We ran r2SCAN+rVV10 shifted to the HSE06 gap on strontium tin sulfide (SrSn₃S₄) in Pm and found that its calculated energy difference ΔE (absorption onset minus band gap) is 0.07 eV, its direct optical absorption onset E_onset at 10 μm⁻¹ is 2.31 eV, its α_dir(589 nm) is 5.1 per μm and its ideal solar cell efficiency for a 0.5 μm thick absorber with direct absorption only is 28.0 %.

When CoCu₂SeO₆ in P-1 is calculated with r2SCAN+U shifted to the HSE06 gap, the calculated energy difference ΔE (absorption onset minus band gap) is 0.09 eV, the direct optical absorption onset E_onset at 10 μm⁻¹ is 2.18 eV, the α_dir(589 nm) is 2.8 per μm and the ideal solar cell efficiency for a 0.5 μm thick absorber with direct absorption only is 20.2 %.

When lithium silver selenide (LiAgSe) in Fddd is calculated with r2SCAN shifted to the HSE06 gap, the calculated energy difference ΔE (absorption onset minus band gap) is 0.59 eV, the direct optical absorption onset E_onset at 10 μm⁻¹ is 3.51 eV, the α_dir(589 nm) is 0.00 per μm and the ideal solar cell efficiency for a 0.5 μm thick absorber with direct absorption only is 4.5 %.

When Sr₆N₃BrF₂ in P-3m1 is calculated with r2SCAN shifted to the HSE06 gap, the calculated energy difference ΔE (absorption onset minus band gap) is 0.16 eV, the direct optical absorption onset E_onset at 10 μm⁻¹ is 3.21 eV, the α_dir(589 nm) is 0.00 per μm and the ideal solar cell efficiency for a 0.5 μm thick absorber with direct absorption only is 7.1 %.

When Ba3NCl3 in C2/m is calculated with r2SCAN+rVV10 shifted to the HSE06 gap, the calculated energy difference ΔE (absorption onset minus band gap) is 0.36 eV, the direct optical absorption onset E_onset at 10 μm⁻¹ is 3.59 eV, the α_dir(589 nm) is 0.00 per μm and the ideal solar cell efficiency for a 0.5 μm thick absorber with direct absorption only is 4.5 %.

We ran r2SCAN+U shifted to the HSE06 gap on chromium vanadium oxide (CrVO₃) in P1 and found that its calculated energy difference ΔE (absorption onset minus band gap) is 0.01 eV, its direct optical absorption onset E_onset at 10 μm⁻¹ is 2.82 eV, its α_dir(589 nm) is 0.00 per μm and its ideal solar cell efficiency for a 0.5 μm thick absorber with direct absorption only is 11.4 %.

When rubidium calcium europium antimonide (Rb₂CaEuSb₂) in P-4m2 is calculated with r2SCAN+rVV10 shifted to the HSE06 gap, the calculated energy difference ΔE (absorption onset minus band gap) is 0.08 eV, the direct optical absorption onset E_onset at 10 μm⁻¹ is 3.68 eV, the α_dir(589 nm) is 3.5 per μm and the ideal solar cell efficiency for a 0.5 μm thick absorber with direct absorption only is 21.5 %.

We ran r2SCAN+rVV10 shifted to the HSE06 gap on thallium tin sulfide (Tl₂Sn₂S₅) in C2/c and found that its calculated energy difference ΔE (absorption onset minus band gap) is 0.33 eV, its direct optical absorption onset E_onset at 10 μm⁻¹ is 2.85 eV, its α_dir(589 nm) is 0.00 per μm and its ideal solar cell efficiency for a 0.5 μm thick absorber with direct absorption only is 13.2 %.

We ran r2SCAN shifted to the HSE06 gap on tantalum platinum selenide (Ta₂Pt₃Se₈) in Pbam and found that its calculated energy difference ΔE (absorption onset minus band gap) is 0.20 eV, its direct optical absorption onset E_onset at 10 μm⁻¹ is 1.77 eV, its α_dir(589 nm) is 28 per μm and its ideal solar cell efficiency for a 0.5 μm thick absorber with direct absorption only is 27.2 %.

We ran r2SCAN shifted to the HSE06 gap on samarium copper tungsten oxide (SmCuW₂O₈) in P-1 (remark: 4f levels left out) and found that its calculated energy difference ΔE (absorption onset minus band gap) is 0.11 eV, its direct optical absorption onset E_onset at 10 μm⁻¹ is 2.80 eV, its α_dir(589 nm) is 0.00 per μm and its ideal solar cell efficiency for a 0.5 μm thick absorber with direct absorption only is 8.3 %.

We ran r2SCAN shifted to the HSE06 gap on Li3P7 in P212121 and found that its calculated energy difference ΔE (absorption onset minus band gap) is 0.15 eV, its direct optical absorption onset E_onset at 10 μm⁻¹ is 3.16 eV, its α_dir(589 nm) is 0.00 per μm and its ideal solar cell efficiency for a 0.5 μm thick absorber with direct absorption only is 8.3 %.

We ran r2SCAN shifted to the HSE06 gap on Np3S5 in Pnma and found that its calculated energy difference ΔE (absorption onset minus band gap) is 0.02 eV, its direct optical absorption onset E_onset at 10 μm⁻¹ is 1.55 eV, its α_dir(589 nm) is 16 per μm and its ideal solar cell efficiency for a 0.5 μm thick absorber with direct absorption only is 32.0 %.

When CaWON2 in P1 is calculated with r2SCAN shifted to the HSE06 gap, the calculated energy difference ΔE (absorption onset minus band gap) is 0.20 eV, the direct optical absorption onset E_onset at 10 μm⁻¹ is 2.61 eV, the α_dir(589 nm) is 4.9 per μm and the ideal solar cell efficiency for a 0.5 μm thick absorber with direct absorption only is 22.6 %.

When TbDyAg2S4 in Cmm2 is calculated with r2SCAN shifted to the HSE06 gap (remark: 4f levels left out), the calculated energy difference ΔE (absorption onset minus band gap) is 0.53 eV, the direct optical absorption onset E_onset at 10 μm⁻¹ is 3.32 eV, the α_dir(589 nm) is 0.00 per μm and the ideal solar cell efficiency for a 0.5 μm thick absorber with direct absorption only is 6.0 %.

When vanadium oxide (V₃O₇) in C2/c is calculated with r2SCAN+U shifted to the HSE06 gap, the calculated energy difference ΔE (absorption onset minus band gap) is 0.60 eV, the direct optical absorption onset E_onset at 10 μm⁻¹ is 4.17 eV, the α_dir(589 nm) is 0.00 per μm and the ideal solar cell efficiency for a 0.5 μm thick absorber with direct absorption only is 7.9 %.

We ran r2SCAN shifted to the HSE06 gap on thallium platinum neptunium oxide (Tl₂PtNp₃O₁₂) in R-3m and found that its calculated energy difference ΔE (absorption onset minus band gap) is 0.38 eV, its direct optical absorption onset E_onset at 10 μm⁻¹ is 3.56 eV, its α_dir(589 nm) is 0.00 per μm and its ideal solar cell efficiency for a 0.5 μm thick absorber with direct absorption only is 4.8 %.

We ran r2SCAN shifted to the HSE06 gap + SOC on strontium thorium zirconium nitride (Sr₄Th₃ZrN₈) in R-3m and found that its calculated energy difference ΔE (absorption onset minus band gap) is 0.15 eV, its direct optical absorption onset E_onset at 10 μm⁻¹ is 2.30 eV, its α_dir(589 nm) is 7.2 per μm and its ideal solar cell efficiency for a 0.5 μm thick absorber with direct absorption only is 28.9 %.

We ran r2SCAN+rVV10 shifted to the HSE06 gap on Tl3La3HfS8 in R-3m and found that its calculated energy difference ΔE (absorption onset minus band gap) is 0.89 eV, its direct optical absorption onset E_onset at 10 μm⁻¹ is 3.27 eV, its α_dir(589 nm) is 0.049 per μm and its ideal solar cell efficiency for a 0.5 μm thick absorber with direct absorption only is 8.3 %.

When Sc₂Ag₂Sr₃O₅S₂ in I4/mmm is calculated with r2SCAN shifted to the HSE06 gap, the calculated energy difference ΔE (absorption onset minus band gap) is 0.02 eV, the direct optical absorption onset E_onset at 10 μm⁻¹ is 4.11 eV, the α_dir(589 nm) is 0.00 per μm and the ideal solar cell efficiency for a 0.5 μm thick absorber with direct absorption only is 11.3 %.

We ran r2SCAN shifted to the HSE06 gap on Sr2ZnN2 in I4/mmm and found that its calculated energy difference ΔE (absorption onset minus band gap) is 0.57 eV, its direct optical absorption onset E_onset at 10 μm⁻¹ is 2.59 eV, its α_dir(589 nm) is 0.041 per μm and its ideal solar cell efficiency for a 0.5 μm thick absorber with direct absorption only is 12.8 %.

When GaTeI in Pmn21 is calculated with r2SCAN shifted to the HSE06 gap + SOC, the calculated energy difference ΔE (absorption onset minus band gap) is 0.30 eV, the direct optical absorption onset E_onset at 10 μm⁻¹ is 2.77 eV, the α_dir(589 nm) is 0.00 per μm and the ideal solar cell efficiency for a 0.5 μm thick absorber with direct absorption only is 14.2 %.

We ran r2SCAN shifted to the HSE06 gap on SrMgAsH in P4/nmm and found that its calculated energy difference ΔE (absorption onset minus band gap) is 0.51 eV, its direct optical absorption onset E_onset at 10 μm⁻¹ is 3.31 eV, its α_dir(589 nm) is 0.0093 per μm and its ideal solar cell efficiency for a 0.5 μm thick absorber with direct absorption only is 11.1 %.

We ran r2SCAN+U+rVV10 shifted to the HSE06 gap on FeTlO₂Br₂ in Pmm2 and found that its calculated energy difference ΔE (absorption onset minus band gap) is 0.33 eV, its direct optical absorption onset E_onset at 10 μm⁻¹ is 2.96 eV, its α_dir(589 nm) is 0.00 per μm and its ideal solar cell efficiency for a 0.5 μm thick absorber with direct absorption only is 7.3 %.

We ran r2SCAN shifted to the HSE06 gap on TlAgC₂O₆ in R-3 and found that its calculated energy difference ΔE (absorption onset minus band gap) is 0.19 eV, its direct optical absorption onset E_onset at 10 μm⁻¹ is 3.39 eV, its α_dir(589 nm) is 0.00 per μm and its ideal solar cell efficiency for a 0.5 μm thick absorber with direct absorption only is 12.1 %.